{"formula": "the gas-phase dissociation GaMe(hfac) → Ga(hfac) + CH3", "case": "hfac: hexafluoroacetylacetonato", "xc": "PBE0-D3(BJ)//ωB97X-D3(BJ)", "remark": "not checked against measurements", "energy required to break the bond at T = 0 K [eV]": 1.45}
{"formula": "splitting of a free TeO2Br molecule into neutral TeO2 and Br fragments", "xc": "ωB97M-V//ωB97X-D3(BJ)", "remark": "not checked against measurements", "energy required to break the bond at T = 0 K [eV]": 0.68}
{"formula": "splitting of a free GeClBr3 molecule into neutral GeClBr2 and Br fragments", "xc": "r²SCAN-D4//ωB97X-D3(BJ)", "remark": "not checked against measurements", "energy required to break the bond at T = 0 K [eV]": 3.03}
{"formula": "splitting of a free RuCl2 molecule into neutral RuCl and Cl fragments", "xc": "B2GP-PLYP-D3(BJ)//ωB97X-D3(BJ)", "remark": "not checked against measurements", "energy required to break the bond at T = 0 K [eV]": 3.91}